We ran r2SCAN meta-GGA on MgPb3SnS5 (R3m) (-1.2% uniaxial strain along [0001]) and found that its lattice constant a is 4.097 Å, its lattice constant c is 50.20 Å, its density is 6.315 g/cm³, its mean distance to the nearest neighbour is 2.864 Å, its shortest distance from Pb to its first shell of neighbours is 2.948 Å and its longest distance from Pb to its first shell of neighbours is 2.986 Å.
We ran HSE06 hybrid DFT on BeHg₃S₂Se₂ (#42) (-2% biaxial strain in the (001) plane) and found that its lattice constant a is 7.980 Å, its lattice constant b is 8.073 Å, its lattice constant c is 11.73 Å, its density is 7.320 g/cm³, its mean distance to the nearest neighbour is 2.315 Å and its shortest distance from Be to its first shell of neighbours is 2.099 Å.
We ran HSE06 hybrid DFT on ZnCd₂C₃N₆ (#12) (at 16 GPa) and found that its lattice constant a is 5.631 Å, its lattice constant b is 9.822 Å, its lattice constant c is 4.786 Å, its density is 5.303 g/cm³, its mean distance to the nearest neighbour is 1.459 Å and its mean distance from the Cd site to its 6 nearest neighbours is 2.273 Å.
When BaSrHgSb₂ (#36) is calculated with r2SCAN meta-GGA, the lattice constant a is 4.838 Å, the lattice constant b is 18.65 Å, the lattice constant c is 7.880 Å, the density is 6.250 g/cm³ and the mean distance to the nearest neighbour is 3.113 Å.